## Mg2SnSiN4 in I-4, -1.6% uniaxial strain along [001]
DFT (LDA) results
average electron effective mass: 0.26 m_e

## 3C-SiC in F-43m, +1.5% biaxial strain in the (001) plane, other dimensions held
GFN1-xTB (tight binding) results
reciprocal of the direction-averaged inverse hole effective mass: 0.891 m_e
energy relative to the unstrained structure: 7.252 meV/atom
half-trace of the in-plane stress tensor (compression negative): 6.662 GPa
observed: unstrained SiC (3C, F-43m): hole mass 0.45 m_e